Formula	Case	Functional	Remark	⁷¹Ga quadrupolar coupling constant C_Q [MHz]	ηQ
amorphous In-Ga oxide (In:Ga = 1:5)	Ga atom (bonded to 4 O at 1.82 to 1.84 Å), defect-free, quenched sample 2	DFT-r2SCAN	such values missed their lab check; a learned potential made the glass	12.5	0.58
low-density a-InGaZnO4 (ρ = 4.75 g/cm³)	Ga atom (bonded to 4 O; 3.19 Å from the defect) at an O vacancy holding one H (charge -1; as H on metal; the missing O was bonded to 2 In and 1 Zn; nearest metals Zn at 1.8 Å, In at 2.3 Å, In at 2.3 Å, Ga at 3.2 Å and Ga at 3.7 Å)	DFT-r2SCAN	such values missed their lab check; a learned potential made the glass; metals trap two of the electrons, and in HSE06 such forms are almost never as stable as charge +1	-17.4	0.48